Simulation summary

Within PBEsol, monoclinic ordered CdS0.75Te0.25 (Cm) is found to have a polycrystalline shear wave velocity of 1.733 km/s and an elastic Debye temperature θD of 194.2 K.

triclinic BaAsP2 (P-1) was studied in PET-OMat-S (machine-learned potential), where its polycrystalline shear wave velocity equals 2.211 km/s and its elastic Debye temperature θD equals 245.6 K.

Mn2Pd3Ag5Au (Cm) was studied in PET-OMat-S (machine-learned potential), where its polycrystalline shear wave velocity equals 1.899 km/s and its elastic Debye temperature θD equals 249.3 K.

Within MACE-MPA-0 (machine-learned potential), cubic Sn4In4Au3Ag (P-43m) is found to have a polycrystalline shear wave velocity of 1.325 km/s and an elastic Debye temperature θD of 151.1 K.

orthorhombic PtSiS (Pca21) was studied in r2SCAN, where its polycrystalline shear wave velocity equals 3.241 km/s and its elastic Debye temperature θD equals 422.5 K.

Within MACE-MPA-0 (machine-learned potential), monoclinic Pt3Rh2V3 (Pm) is found to have a polycrystalline shear wave velocity of 2.573 km/s and an elastic Debye temperature θD of 353.6 K.

Cd6Te5Se (I222) was studied in bond-order (force field) (remark: doubtful: it relaxed to a cell whose proportions differ from the given one's by over 8%), where its polycrystalline shear wave velocity equals 1.597 km/s and its elastic Debye temperature θD equals 174.3 K.

Within SevenNet-0 (machine-learned potential), orthorhombic ordered Sr2.5Ca0.5Sn5 (Amm2) is found to have a polycrystalline shear wave velocity of 1.171 km/s and an elastic Debye temperature θD of 124.5 K.